DFT results

r2SCAN gives the (100) Gd$_{3}$NOSe$_{2}$ surface in C2/m, No. 12 (outermost layer Se, subsurface Gd) a filled surface states above valence top of 0.80 eV and a tensile surface stress averaged over directions of 0.2 N/m. r²SCAN+rVV10 with HSE06 band edges gives the F$_{\mathrm{Se}}$ defect in ScSe$_{3}$Y in C2/m, No. 12 (site 4i at 0.25 0 0.74, in the growth that favours it most) a formation energy with Fermi level at valence band top (charge +1) of -0.29 eV and a formation energy with Fermi level at valence band top (charge 0) of 1.14 eV. r²SCAN+rVV10 with HSE06 band edges predicts that the Fe$_{\mathrm{Zn}}$ defect in CsSe$_{3}$TbZn in Cmcm, No. 63 has a zero phonon line (hole capture at charge -1) of 1.94 eV, a relaxation energy (hole capture at charge -1) of 0.39 eV, a mean phonon energy (hole capture at charge -1) of 19 meV, a lower bound on the Huang Rhys factor (hole capture at charge -1) of 20.4, a classical barrier to nonradiative capture (hole capture at charge -1) of 1.55 eV and an emission peak if radiative (hole capture at charge -1) of 1.55 eV. r²SCAN+rVV10 gives the (30$\bar{2}$) MnTe$_{5}$Zn$_{4}$ surface in Cm, No. 8 (outermost layer MnTe5Zn4, subsurface MnTe5Zn4, from the bulk band edges) an electron affinity of 3.51 eV. r²SCAN with HSE06 band edges predicts that the V$_{\mathrm{Zr}}$ defect in O$_{15}$Pb$_{5}$Ti$_{4}$Zr in Cmm2, No. 35 (in the growth that favours it most) (remark: further charges may be stable) has a formation energy with Fermi level at valence band top (charge -2) of 6.31 eV and a formation energy with Fermi level at valence band top (charge -4) of 6.90 eV. r²SCAN with HSE06 band edges gives the Al$_{\mathrm{Si}}$ defect in orthorhombic Ca$_{2}$Si (in the growth that favours it most) a formation energy with Fermi level at valence band top (charge 0) of 0.63 eV and a formation energy with Fermi level at valence band top (charge -1) of 0.90 eV. r2SCAN gives the neutral V$_{\mathrm{Y}}$ defect in Au$_{2}$PbY$_{2}$ in P4$_{2}$/mnm, No. 136 (site 4f at 0.16 0.16 0, Y-rich) a formation energy of 2.89 eV. HSE06 gives the (0001) CaO$_{8}$P$_{2}$Sr$_{2}$ surface in R$\bar{3}$m, No. 166 (outermost layer Sr, subsurface 3 O, from the bulk band edges) an ionization potential of 5.06 eV. r2SCAN gives the (010) surface of ZnBeSe2 in Pmc21 (ending in ZnSe over Be) a tensile surface stress averaged over directions of 0.2 N/m. HSE06 gives the (131) Ni$_{5}$O$_{6}$ surface in C2/m, No. 12 (outermost layer O, subsurface Ni$_{5}$O$_{4}$, from the bulk band edges) an ionization potential of 6.22 eV. r²SCAN with HSE06 band edges predicts that Si on As's site in Ti2Ir2BiAs in Pm (site 1a at 0.99 0 0.51, in the growth that favours it most) has a formation energy with Fermi level in mid gap of -0.08 eV. r2SCAN predicts that the (001) surface of Fe6GeSi in P4/mmm (ending in 2 Fe over FeSi) has a work function of 3.88 eV.